Computed values

learned potential, on a structure that it relaxed and DFT didn't predicts that the (11-1) facet of IrSi2 in C2/m has a machine-learning force field (MLFF) adsorption energy ΔE_ads of C at a geometry relaxed only with the MLFF of 3.69 eV, a CH3 adsorption energy from a machine learning potential (structure relaxed with that potential, not DFT) of -0.02 eV and a C adsorption energy minus CH3 adsorption energy from a machine-learned potential (geometry optimised with that potential, not DFT) of 3.71 eV. learned potential, on a structure that it relaxed and DFT didn't gives the (001) facet of MgIr3B2 in I-4m2 a machine-learning force field (MLFF) adsorption energy ΔE_ads of C at a geometry relaxed only with the MLFF of 3.69 eV, a CH3 adsorption energy from a machine learning potential (structure relaxed with that potential, not DFT) of 0.80 eV and a C adsorption energy minus CH3 adsorption energy from a machine-learned potential (geometry optimised with that potential, not DFT) of 2.89 eV. learned potential, on a structure that it relaxed and DFT didn't predicts that the (10-11) facet of ReCo3Si4 in R3 has a machine-learning force field (MLFF) adsorption energy ΔE_ads of C at a geometry relaxed only with the MLFF of 2.29 eV, a machine-learning force field (MLFF) adsorption energy ΔE_ads of O at a geometry relaxed only with the MLFF of -0.64 eV and an adsorption energy of C relative to that of O from a machine-learned potential, on a structure relaxed with that potential rather than DFT of 2.92 eV. learned potential, on a structure that it relaxed and DFT didn't predicts that the (110) facet of half-Heusler ZrCoBi has a machine-learning force field (MLFF) adsorption energy ΔE_ads of C at a geometry relaxed only with the MLFF of 2.61 eV, a CH3 adsorption energy from a machine learning potential (structure relaxed with that potential, not DFT) of -0.38 eV and a C adsorption energy minus CH3 adsorption energy from a machine-learned potential (geometry optimised with that potential, not DFT) of 2.99 eV. learned potential, on a structure that it relaxed and DFT didn't gives the (10-10) facet of PdAuSn2 in P-3m1 a machine-learning force field (MLFF) adsorption energy ΔE_ads of C at a geometry relaxed only with the MLFF of 4.46 eV, a CH3 adsorption energy from a machine learning potential (structure relaxed with that potential, not DFT) of 0.63 eV and a C adsorption energy minus CH3 adsorption energy from a machine-learned potential (geometry optimised with that potential, not DFT) of 3.83 eV. learned potential, on a structure that it relaxed and DFT didn't predicts that the (11-21) facet of LaIrSn in P-62m has a machine-learning force field (MLFF) adsorption energy ΔE_ads of C at a geometry relaxed only with the MLFF of 2.30 eV. learned potential, on a structure that it relaxed and DFT didn't predicts that the (001) surface of YFe2B2 in I4/mmm has a machine-learning force field (MLFF) adsorption energy ΔE_ads of C at a geometry relaxed only with the MLFF of 2.12 eV, a machine-learning force field (MLFF) adsorption energy ΔE_ads of O at a geometry relaxed only with the MLFF of -2.51 eV and an adsorption energy of C relative to that of O from a machine-learned potential, on a structure relaxed with that potential rather than DFT of 4.63 eV. learned potential, on a structure that it relaxed and DFT didn't predicts that the (001) facet of Ir3ZnB2 in I-4m2 has a machine-learning force field (MLFF) adsorption energy ΔE_ads of C at a geometry relaxed only with the MLFF of 3.96 eV, a CH3 adsorption energy from a machine learning potential (structure relaxed with that potential, not DFT) of 0.82 eV and a C adsorption energy minus CH3 adsorption energy from a machine-learned potential (geometry optimised with that potential, not DFT) of 3.13 eV. learned potential, on a structure that it relaxed and DFT didn't gives the (10-10) facet of PdPtSn2 in P-3m1 a machine-learning force field (MLFF) adsorption energy ΔE_ads of C at a geometry relaxed only with the MLFF of 4.18 eV, a CH3 adsorption energy from a machine learning potential (structure relaxed with that potential, not DFT) of 0.42 eV and a C adsorption energy minus CH3 adsorption energy from a machine-learned potential (geometry optimised with that potential, not DFT) of 3.76 eV. learned potential, on a structure that it relaxed and DFT didn't predicts that the (001) facet of ReGaSi in P4/nmm has a machine-learning force field (MLFF) adsorption energy ΔE_ads of C at a geometry relaxed only with the MLFF of 2.54 eV, a machine-learning force field (MLFF) adsorption energy ΔE_ads of O at a geometry relaxed only with the MLFF of 0.17 eV and an adsorption energy of C relative to that of O from a machine-learned potential, on a structure relaxed with that potential rather than DFT of 2.37 eV. learned potential, on a structure that it relaxed and DFT didn't gives the (10-10) surface of Ni31Si12 in P321 a machine-learning force field (MLFF) adsorption energy ΔE_ads of C at a geometry relaxed only with the MLFF of 1.42 eV, a machine-learning force field (MLFF) adsorption energy ΔE_ads of O at a geometry relaxed only with the MLFF of -0.44 eV and an adsorption energy of C relative to that of O from a machine-learned potential, on a structure relaxed with that potential rather than DFT of 1.86 eV.